At the HSE06 on r2SCAN geometries level, an In atom (neighbours O at 2.06, 2.18, 2.20, 2.20 and 2.31 Å; nearest metal Ga at 2.99 Å; 3.96 Å from the defect) at an O vacancy (charge +2; the missing O was bonded to 3 In and 1 Ga; nearest metals In at 2.3 Å, In at 2.3 Å, Ga at 2.5 Å, In at 2.9 Å and Ga at 3.6 Å) in amorphous In-Ga-O with In:Ga = 1:2 (remark: such values missed their lab check, which had only other elements; a learned potential made the glass; includes a lasting rearrangement of the glass) shows an indium-115 quadrupolar coupling C_Q of -275 MHz and an asymmetry parameter η of the electric field gradient tensor of 0.38.

According to HSE06 + one-dimensional multiphonon theory, an Ir-on-Zr substitution (IrZr) in monoclinic ZrO2 (total magnetic moment 1 μB for q = -4 and 0 μB for q = -5) (remark: it has rearranged away from the named sites; one charge is never the lowest (negative U); other routes probably dominate; the repulsion is overstated; such values missed their lab check badly, and real capture can be far faster) has an electron-capture cross section of the -4 charge state at 300 K, direct multiphonon process of 6.4e-23 cm², an electron-capture cross section of the -4 charge state at 450 K, direct multiphonon process of 4.4e-22 cm², an electron capture coefficient Cn at 300 K by direct multiphonon capture, initial charge state -4 of 4.3e-16 cm³/s and a local Arrhenius activation energy of the electron-capture cross-section σn at about 300 K, trap charge -4 before capture of 0.13 eV.

According to binary-encounter-Bethe (BEB) theory on G0W0 levels//ωB97X-D3(BJ), gaseous Ru(OH)4 (name: tetrahydroxoruthenium) (remark: not checked against measurements) has a σ_max (total electron-impact ionization) of 14.0 Å² and an electron kinetic energy at the ionisation cross-section peak (E_peak) of 90 eV.

At the detailed balance with unit sticking on optB88-vdW//rev-vdW-DF2 level, Cl_ad on Rh(100) (remark: the same calculation in rev-vdW-DF2 missed its lab check on binding energies) shows a log10 of the desorption rate constant in s⁻¹ at 200 °C of -25.2, a log10 of the desorption rate constant in s⁻¹ at 300 °C of -18.3 and a log10 of the desorption rate constant in s⁻¹ at 400 °C of -13.5.

At the r2SCAN+rVV10 level, isolated Cl_ad on θ-TaN(0001) (clean, Ta termination) (remark: this method missed its lab check on barriers; the program warned about an electronic state; the slab's magnetism may be an artefact) shows a surface migration energy by the hopping mechanism, easiest direction of 0.500 eV.

According to r2SCAN, N at the coincidence interface of Cu(001) with TiN(001) (one solute atom per 0.83 nm², matched at 13:9 surface cells, rotated by 33.7°, TiN strained by 1.5% and 1.5%) (remark: not checked against measurements; an idealized interface, with no sites tried inside the TiN) has a lowest segregation energy, referenced to an interstitial site in bulk Cu (negative values favour segregation) of -1.88 eV.

At the HSE06 ΔSCF on r2SCAN geometries level, the nearest metal to an H on metal at interstitial H (charge -1) in amorphous In-Zn-O with In:Zn = 1:1 (remark: not checked against measurements; a learned potential made the glass; some sites aren't minima in HSE06; some sites include a lasting rearrangement of the glass; most sites probably have a lower form) shows a site-to-site variation (1σ) in the In 3d core-level shift across the 11 sites where the atom in question is In of 0.30 eV.

At the r2SCAN molecular dynamics level, one impact of a neutral 15 eV Ar atom on Si3N4 (amorphous, with F and NH, rearranged) (θi = 0°, b = 1.77 Å from H at +0.7 Å and 1.30 Å from N at 0 Å relative to the top, T_slab = 0 K, depth positive below the host's top atom and negative above) (remark: one trajectory, not a mean; a learned potential made the glass) shows a rise in potential energy 236.8 fs into the simulation of 4.32 eV.

At the HSE06 ΔSCF on r2SCAN geometries level, an In atom (neighbours O at 2.08, 2.08, 2.10, 2.14 and 2.28 Å; nearest metal In at 3.03 Å; 2.28 Å from the defect) at an O vacancy (charge +2; the missing O was bonded to 1 In and 2 Ga; nearest metals Ga at 2.1 Å, In at 2.3 Å, Ga at 2.4 Å, Ga at 3.0 Å and In at 3.5 Å) in amorphous In-Ga oxide (In:Ga = 1:1) (remark: not checked against measurements; a learned potential made the glass; without the cell's charged background, about 0.2 eV higher per unit of positive charge) shows an In 3d core-level binding energy shift relative to the In average in the defect-free film of 0.31 eV.

According to HSE06 on r2SCAN geometries, heavily Cd-doped Si3Ge (P-4m2) with 6.25% substitution on the Ge sublattice (7.5×10²⁰ cm⁻³) (ordered alloy phase, periodic dopants in the neutral charge state, undoped r2SCAN lattice vectors, spin-orbit effects omitted) (remark: not checked against measurements; its carriers are neither clearly free nor bound; the valence band edge is ill-defined) has a doping-induced energy shift of the lowest VBM sublevel, minority spin of -0.496 eV, a VBM spectral weight in the lowest of its split levels (minority spin) of 37 %, a ΔE_VBM (doped − undoped, 2nd-lowest sublevel, minority spin) of 0.536 eV and a VBM spectral weight in the second lowest of its split levels (minority spin) of 61 %.

At the B3LYP-D4/C-PCM level, the second transition state for Hf–O bond cleavage in the HfO2 cluster model Hf(OH)F2-OHf(OH)3 by HF and H3O⁺ in aqueous solution (3 further explicit waters, etchant at 1 mol/L, its parts already together, a path on which the metal first binds the new group; at this point: 2 H transfers) shows a length of the Hf–O bond to the leaving group of 2.091 Å and an unsigned wavenumber of the imaginary mode of 527 cm^-1.

At the DD-PBE0 on HSE06 geometries level, an Au-on-Ga substitution (AuGa) in zinc-blende GaAs (space group F-43m) (charge 0, spin 1, about C3v symmetry, nucleus: Au with 4 As at 2.47 to 2.53 Å, part of the defect and with the most spin) (remark: transition-metal guests' couplings missed their lab check; the ground state is unsure; sensitive to the k-mesh; the orbital term is left out, and may be large) shows an isotropic part of the ¹⁹⁷Au hyperfine tensor of -29.1 MHz and a gold-197 anisotropic hf parameter b (A∥ = a + 2b) of -5.27 MHz.

According to r2SCAN molecular dynamics, one impact of a neutral 50 eV Ar atom on clean MgO(100) surface (0° (normal) incidence, 1.09 Å from O and 1.11 Å from Mg, both at zero depth, 0 K, depth below the topmost host atom, negative for positions above it) (remark: one trajectory, not a mean) has a projectile depth position (t = 0.8 fs) of -3.87 Å, a projectile depth position (t = 5 fs) of -3.22 Å, a projectile depth position (t = 9.2 fs) of -2.57 Å, a projectile depth position (t = 13.4 fs) of -1.92 Å, a projectile depth position (t = 17.8 fs) of -1.28 Å and a projectile depth position (t = 21.9 fs) of -0.77 Å.

At the PBEsol + non-self-consistent spin-orbit coupling on rescaled r2SCAN geometries level, HfN (hafnium nitride) (space group Fm-3m) shows a DOS_bulk(EF) of 0.295 states/(eV atom).

At the LAK on r2SCAN geometries level, an O atom (bonded to 2 In and 2 Zn; 3.03 Å from the defect) at interstitial H (charge -1; as H on metal; nearest metals Zn at 1.6 Å, Zn at 2.2 Å, Zn at 2.7 Å, In at 2.8 Å and Zn at 3.0 Å) in amorphous In-Zn-O with In:Zn = 2:1 (remark: such values missed their lab check; a learned potential made the glass; usually not the lowest form at this charge; includes a lasting rearrangement of the glass) shows a ¹⁷O QCC (C_Q) of 3.24 MHz.

According to r2SCAN+rVV10, vanadium and nitrogen co-doped monoclinic ZrO2 (P21/c) with cation-site and anion-site dopant fractions of 3.12% and 1.56% respectively (no applied stress, one SQS realization with cell contents Zr31VO63N) has a theoretical density of 5.799 g cm⁻³ and an effective polar-mode frequency of 346 cm^-1.

At the harmonic transition-state theory on RPBE//rev-vdW-DF2 level, the elementary step SiH2Cl2* → SiH2Cl* + Cl* on NbSi2(10-12) (Si termination) with CH3 pre-adsorbed at 7.8 per nm² (1.53 nm² surface supercell) (remark: the surface itself rearranges; it may split as it lands; the layer rearranges into a higher form than its reference, and a lower one may exist; may include a further rebuilding of the surface; the reactant is unbound in this method, so this means little) shows a log10 k_fwd (s⁻¹) at 200 °C of -10.1, a log10 k_fwd (s⁻¹) at 300 °C of -6.5 and a log10 k_fwd (s⁻¹) at 400 °C of -4.0.

At the r2SCAN+rVV10 level, the band of the antisymmetric C-H stretch of CH3 bonded to Si (6 modes per cell) at the reacting site before the step O-SiMe3* + SiCl4 → O-SiCl3* + SiMe3Cl (earlier: SiMe3(NMe2) binds at O-H and loses NMe2 as HNMe2) on (101) surface of α-cristobalite SiO2 with 4.9 Q³ silanols/nm² (1.6 nm² supercell) (remark: such values missed their lab check in r2SCAN+rVV10) shows a mean harmonic wavenumber weighted by IR intensity of 3094 cm^-1, an anharmonic frequency (Morse estimate) of 2968 cm^-1 and a harmonic freq. (deuterated, H → D) of 2288 cm^-1.

At the HISS level, a Cd-on-Sn substitution (CdSn) in cassiterite (SnO2) (total magnetic moment 1 μB for q = -1 and 0 μB for q = -2) (remark: the carrier changes its orbital on the way; from an extrapolated curve; such barriers missed their lab check, and real ones can be far lower) shows a classical hole-capture energy barrier from the crossing of the configuration-coordinate curves, initial charge -2 of 0.06 eV.

According to r2SCAN on HSE06 geometries, a Sc-on-Al substitution (ScAl) in α-Al2O3 (charge +1, spin 1/2, about C1 symmetry, nucleus: Al with 6 O at 1.82 to 2.01 Å, 2.01 Å from the atom with the most spin) has a ²⁷Al CQ of 3.57 MHz and an atomic spin population (Voronoi partitioning) of -0.005 electrons.

According to r2SCAN on HSE06 geometries, a Pb-on-Hf substitution (PbHf) in m-HfO2 (charge +1, spin 1/2, about C1 symmetry, nucleus: O with 3 Hf at 2.04 to 2.16 Å, 2.72 Å from the atom with the most spin) has a ¹⁷O NQCC of -1.67 MHz and an atomic spin population (Voronoi partitioning) of 0.097 electrons.

At the level of a mean-field microkinetic model on RPBE//rev-vdW-DF2 (worse than guessing on published processes), thermal ALD of Ti5Si3 on Si/Ti-terminated Ti5Si3(0001) from Ti(N(CH3)2)2Cl2, then SiH3CH3 (doses: 10 Pa for 2 s then 100 Pa for 10 s, with 5 s purges) (remark: this model missed its lab check; growth from the precursor alone may be false; the model has no sink for the precursor's carbon, so any that stays limits growth; saturation is unsure, as dense layers rebuild the surface; no growth of Ti5Si3, with solid SiC favoured; that may be false, as this functional puts deposition too far uphill) shows a net Si deposition per ALD cycle at 300 °C of 0.00 atoms/nm² and a net Ti deposition per ALD cycle at 300 °C of 0.00 atoms/nm².

At the transition-state theory on RPBE with PBEsol's prefactor level, a single cobalt adatom on one pseudomorphic layer of Co on Ru(0001) (remark: not checked against measurements; it's partly embedded in the top layer; the program warned about an electronic state; the added element's arrangement is assumed; the prefactor is assumed, and may be tenfold off) shows an exchange frequency per pathway with a surface atom at 25 °C of 170 s⁻¹, an exchange frequency per pathway with a surface atom at 100 °C of 21000 s⁻¹, an exchange frequency per pathway with a surface atom at 250 °C of 5.2e+06 s⁻¹ and an exchange frequency per pathway with a surface atom at 400 °C of 1.1e+08 s⁻¹.

At the PBEsol on r2SCAN geometries level, N on O's site (1.0 Å outside the electrode's outer plane; nearest its centre are N at 0.0 Å, Al at 1.9 Å and Mo at 2.0 Å) in a stack of a-Al2O3 between two Mo(110) contacts (6.2 extra O/nm²) (remark: atoms' shifts narrowly missed their lab check; one small model of the interface; the stack has a lower, rebuilt form; includes a wider rearrangement of the stack; atoms move off their sites) shows a defect-induced initial-state Al 2p CLS of a single atom at 1.9 Å from the centre of the defect of -0.52 eV, a defect-induced initial-state Mo 3d binding-energy shift for one atom 2.0 Å from the defect center (3rd highest value among 3 site types at that distance) of -0.19 eV, an initial-state Mo 3d core-electron binding energy shift (ΔCEBE) induced by the defect on one atom lying 2.0 Å from its centre, the 2nd of 3 classes at that radius from highest to lowest value of -0.06 eV, a defect-induced Mo 3d BE shift without final-state effects (one atom 2.0 Å from the defect center, maximum signed value of the 3 site types there) of 0.22 eV, a defect-induced initial-state O 1s CLS of a single atom at 2.5 Å from the centre of the defect of -0.19 eV and a defect-induced O 1s core-level binding energy shift (initial-state approximation, single atom at 2.6 Å from the defect centre, lower-valued of 2 groups there) of -0.39 eV.

At the optB88-vdW//rev-vdW-DF2 level, CHC(O)CHCC adsorbed on Al/Ru-terminated RuAl(110) (remark: the same calculation in rev-vdW-DF2 missed its lab check) shows an energy of formation from CH4(g), H2O(g) and H2(g) of 6.10 eV.

According to ωB97M-V//ωB97X-D3(BJ), gaseous RhHCl3F (remark: the singlet is spin-contaminated, so the true gap may be twice this; a species has a lower, rearranged form) has a singlet–triplet energy difference (singlet minus triplet) of 6.2 kJ mol⁻¹.

At the PBEsol at r2SCAN's lattice level, a Zr-on-Sc substitution paired with an Al-on-Sc substitution (ZrSc–AlSc) in cubic Sc2O3 (charge state -1, C1 symmetry) shows a mean bond length d_Al–O from the defect Al to its 3 nearest O atoms (80-atom host supercell, 1×1×1 k-mesh) of 1.937 Å.

According to r2SCAN+rVV10, the etch step (*Ge)3Ge(OH) + H2O(g) → (*Ge)2Ge(OH)2 + *GeH (H2O breaking the Ge-Ge back bond) on Ge(111) with a single hydrogen atom chemisorbed on each first-layer germanium atom (1.25 nm² supercell) (remark: its k-points omit Γ, so the gap may be too wide) has a highest occupied level of the slab relative to the vacuum level before reaction of -4.75 eV and an energy of the lowest unoccupied state of the initial slab, referenced to vacuum of -3.27 eV.

At the rev-vdW-DF2 level, the band of the rock of CH3 bonded to C (the 2nd highest in wavenumber of 5 such; 4 modes per cell) at the reacting site after the step Si-H* + Mo(NtBu)2(NMe2)2 → Si-Mo(NtBu)2(NMe2)* + HNMe2 on H-terminated Si(100)-(2×1) (one H per dimer atom) (1.2 nm² supercell) (remark: not checked against measurements; the product may have lower forms) shows an infrared band strength per cell for out-of-plane polarisation of 0.1 km/mol.

According to r2SCAN+rVV10, monoclinic La:HfO2 (space group P21/c) with 6.25% La on the cation sublattice, 1.56% compensating vacancies on the O sublattice and sequential dopant filling of adjacent cation layers perpendicular to the polar phase's c axis (no applied stress or strain, modeled with a Hf30La2O63 cell) (remark: not checked against measurements) has an average high-frequency dielectric constant ε∞ of 4.58.

According to r2SCAN on HSE06 geometries, a Zr-on-Al substitution paired with a Hf-on-Al substitution (ZrAl–HfAl) in wurtzite AlN (space group P63mc) (charge 0, spin 1, about Cs symmetry, nucleus: N with 2 Al at 1.82 Å, 1 Hf at 2.10 Å and 1 Zr at 2.11 Å, 2.11 Å from the atom with the most spin) (remark: the ground state is unsure) has a ¹⁴N nuclear quadrupole coupling constant of -0.61 MHz and an atomic spin population (Voronoi partitioning) of 0.120 electrons.

According to optB88-vdW on rev-vdW-DF2 geometries, an ordered monolayer of the amine C6H7N (R-NH2 → RNH2*, R = phenyl) on (111) face of bare aluminum (areal density 4.15 nm⁻², 2-molecule supercell) (remark: not checked against measurements; noisy by about 0.05 eV) has a substrate work function before coating of 4.21 eV.